First-principles data

r2SCAN meta-GGA gives La2NbRh4As3 (P-4m2) a bare plasma frequency ω_pl of 1.64 eV, a √⟨v_F²⟩ of 2.56 ×10⁵ m/s, a product of electrical resistivity ρ and carrier mean free path λ of 50.4 ×10⁻¹⁶ Ω m², a minimum unscreened plasma frequency of 1.49 eV, a largest intraband plasma frequency of 1.71 eV and a figure of merit ρλ along the optimal transport axis of 44.1 ×10⁻¹⁶ Ω m².
r2SCAN meta-GGA gives Ti4Sn2N (Pbam) a bare intraband plasma frequency ħω_p of 3.09 eV, a lowest bare plasma energy over all polarisations of 1.92 eV, a lowest plasmon frequency of 15.76 eV, a solar absorptance α_s (opaque) of 47 %, a luminous transmittance of a 10 nm thick film of 26 % and a spectral extent of optical hyperbolicity of 0.00 eV.
r2SCAN+rVV10 shifted to the HSE06 gap gives RbPtPaTe3 (Cmcm) a calculated absorption edge offset above E_g of 0.24 eV, a direct absorption edge (α = 10 μm⁻¹) of 1.69 eV, an absorption coefficient at 589 nm from direct transitions of 27 per μm and a η_max of an ideal 0.5 μm thick solar cell (direct transitions only) of 25.5 %.
r2SCAN meta-GGA predicts that SrRhPtSi2 (I-4m2) has a bare intraband plasma frequency ħω_p of 4.16 eV, a lowest bare plasma energy over all polarisations of 4.03 eV, a lowest plasmon frequency of 15.76 eV, a plasmonic quality factor −ε_1/ε_2 at 633 nm of 0.36, a solar absorptance α_s (opaque) of 45 % and a luminous transmittance of a 10 nm thick film of 41 %.
r2SCAN meta-GGA predicts that YZrMn17 (P1) has an average net Bader charge per Y atom of 1.65 e, an average net Bader charge per Zr atom of 1.39 e and an average net Bader charge per Mn atom of -0.18 e.
r2SCAN meta-GGA gives La3Ti2N6 (I4/mmm) a luminous transmittance of a 10 nm thick film of 54 %, a spectral extent of optical hyperbolicity of 0.16 eV and an interband ε_2 averaged over 800–2500 nm of 1.9.
r2SCAN meta-GGA gives Sr4InGa2 (R-3m) a bare intraband plasma frequency ħω_p of 1.89 eV, a lowest plasmon frequency of 10.19 eV, a plasmonic quality factor −ε_1/ε_2 at 633 nm of 0.33, a solar absorptance α_s (opaque) of 40 %, a luminous transmittance of a 10 nm thick film of 32 % and a spectral extent of optical hyperbolicity of 0.00 eV.
r2SCAN meta-GGA gives LaYSn6 (P4/mmm) an elastic constant C11 of 77.2 GPa, an elastic constant C12 of 52.4 GPa, an elastic constant C13 of 52.6 GPa, an elastic constant C33 of 77.2 GPa, an elastic constant C44 of 32.5 GPa and an elastic constant C66 of 31.7 GPa.